At the r2SCAN level, interstitial S in Ta3Al2N [P4132] shows a volume that one added S atom takes up of 22.7 Å³ and a change of the cell's net moment with one S atom added of 0.00 μB.
According to r2SCAN, HfTa3C2 [P-3m1, No. 164] has a density of 14.36 g/cm³, an energy above competing phases of 35 meV/atom, a cohesive energy of 8.27 eV/atom and a states at Fermi level of 0.38 per eV per atom.
According to r2SCAN, CaPt3O6 [Cmmm, No. 65] has an electronic permittivity by r2SCAN of 10.99.
At the r2SCAN level, the (311) surface of CaZn2F6 [Pbcn, No. 60] shows a surface energy of 0.6 J/m².
According to r2SCAN, Li4Ag4In [I4/mmm, No. 139] has a density of 6.27 g/cm³, an energy above competing phases of 20 meV/atom, a cohesive energy of 2.45 eV/atom and a states at Fermi level of 0.28 per eV per atom.
According to RPBE, BaAl3Si [I4mm, No. 107] (remark: −1.52 eV on another face) has an adsorption energy of O by RPBE of -1.925 eV.
At the r2SCAN level, the (211) surface of B2 MnNi [Pm-3m] shows a work function of 4.2 eV.
According to r2SCAN+rVV10, the (20-21) surface of PdBi [P63/mmc, No. 194] (remark: perhaps lowered by a distortion) has a surface energy of 0.9 J/m².
According to r2SCAN, with faces that a learned potential relaxed and DFT didn't, τ-Ni21Sn2B6 (face: (1 0 0)) has a formation energy of a 5 nm particle, from slabs that a learned potential relaxed and DFT didn't of -0.068 eV per atom.
At the HSE06 level, ordered inverse spinel magnesium indium oxide [P4122, No. 91] shows a theoretical band gap of 3.1 eV.
At the r2SCAN+rVV10 level, GdAuTe2 [P3m1, No. 156] shows a shear modulus of 15 GPa and a Young's modulus of 43 GPa.
At the the study of doping limits (r2SCAN, against HSE06's band edges) level, Zn3BeO4 [I-42m, No. 121] shows a n-type doping limit below the conduction-band bottom of -1.01 eV, a p-type doping limit above the valence-band top of 0.48 eV and a lower doping limit of -1.01 eV.